DFT results

The (110) surface of Rb2Co3S4 in Ibam (ending in Rb over 2 S, from the bulk band edges) was studied in r2SCAN, where its CBM depth below vacuum equals 3.11 eV.